Calculated properties

When Li2Ca3Rh7 [R-3m] is calculated with r²SCAN (remark: the magnetic order is undecided), the total magnetic moment per atom is 0.00 μB per atom.
We ran r²SCAN on HgBaRb<sub>2</sub>F<sub>6</sub> [P2<sub>1</sub>] and found that its total magnetic moment per atom is 0.00 μB per atom.
We ran r²SCAN on AgLa<sub>2</sub>KS<sub>4</sub> [R3m] and found that its total magnetic moment per atom is 0.00 μB per atom.
We ran r²SCAN on SmMg2Zr [Fm-3m] (remark: 4f moments left out) and found that its total magnetic moment per atom is 0.00 μB per atom.
We ran r2SCAN+rVV10 on Ca2ZnGe2O7 [P-421m] and found that its total magnetic moment per atom is 0.00 μB per atom.
We ran r²SCAN on α-calcium dihydride and found that its total magnetic moment per atom is 0.00 μB per atom.
We ran r²SCAN on TaBaSbO<sub>5</sub> [Pnma] and found that its total magnetic moment per atom is 0.00 μB per atom.
When CuScGe<sub>2</sub> [P4/nmm] is calculated with r²SCAN, the total magnetic moment per atom is 0.00 μB per atom.
We ran r²SCAN on HeMg<sub>12</sub> [P-31m] and found that its total magnetic moment per atom is 0.00 μB per atom.
We ran r2SCAN+rVV10 on HgPd<sub>2</sub>Sc [Fm-3m] and found that its total magnetic moment per atom is 0.00 μB per atom.
We ran r2SCAN+rVV10 on PdNaGe [P4/nmm] and found that its total magnetic moment per atom is 0.00 μB per atom.
We ran GGA-PBE on B19 CdMg and found that its total magnetic moment per atom is 0.00 μB per atom.
When costibite cobalt sulfoantimonide [Pmn2<sub>1</sub>] is calculated with r2SCAN+rVV10, the total magnetic moment per atom is 0.00 μB per atom.
We ran r2SCAN+rVV10 on ThCuNTe [P4/nmm] and found that its total magnetic moment per atom is 0.00 μB per atom.
We ran r²SCAN on Ba<sub>2</sub>Tl<sub>2</sub>S<sub>3</sub> [I2<sub>1</sub>3] and found that its total magnetic moment per atom is 0.00 μB per atom.
When Ni<sub>6</sub>Si<sub>2</sub>B [P-62m] is calculated with r²SCAN, the total magnetic moment per atom is 0.00 μB per atom.
We ran LDA on Ga<sub>2</sub>IrNi<sub>2</sub> [Immm] and found that its total magnetic moment per atom is 0.00 μB per atom.
We ran r²SCAN on cubic lanthanum oxide fluoride [F-43m] and found that its total magnetic moment per atom is 0.00 μB per atom.
We ran r2SCAN+rVV10 on ZnSnF<sub>6</sub> (zinc hexafluorostannate) [R-3] and found that its total magnetic moment per atom is 0.00 μB per atom.
We ran r2SCAN+rVV10 on orthorhombic calcium metastannate and found that its total magnetic moment per atom is 0.00 μB per atom.
When Zn<sub>2</sub>Ir [Cmcm] is calculated with GGA-PBEsol, the total magnetic moment per atom is 0.00 μB per atom.
We ran r2SCAN+rVV10 on Ir<sub>5</sub>La [P6/mmm] and found that its total magnetic moment per atom is 0.00 μB per atom.
When Ti2Nb4O2N5 [P-3m1] is calculated with r²SCAN, the total magnetic moment per atom is 0.00 μB per atom.
We ran r²SCAN on CaCeBi2O6 [P-1] and found that its total magnetic moment per atom is 0.00 μB per atom.
We ran r2SCAN+rVV10 on FeOCl [Pmmn] and found that its total magnetic moment per atom is 0.00 μB per atom.
We ran rev-vdW-DF2 on PtPb<sub>7</sub>I<sub>16</sub> [P-1] and found that its total magnetic moment per atom is 0.00 μB per atom.
When TiUO<sub>5</sub> [P222<sub>1</sub>] is calculated with r2SCAN+rVV10, the total magnetic moment per atom is 0.00 μB per atom.
We ran r²SCAN on PbRu<sub>2</sub>Er<sub>2</sub> [Cmmm] (remark: 4f moments left out; the magnetic order is undecided) and found that its total magnetic moment per atom is 0.00 μB per atom.
We ran r²SCAN on double perovskite barium magnesium tungstate and found that its total magnetic moment per atom is 0.00 μB per atom.
When Sn<sub>3</sub>GaHf<sub>5</sub> [P6<sub>3</sub>/mcm] is calculated with r²SCAN, the total magnetic moment per atom is 0.00 μB per atom.
When Be<sub>12</sub>Hf<sub>5</sub>La<sub>2</sub> [R-3m] is calculated with r²SCAN, the total magnetic moment per atom is 0.00 μB per atom.
We ran r2SCAN+rVV10 on ThSiSe [I4/mmm] and found that its total magnetic moment per atom is 0.00 μB per atom.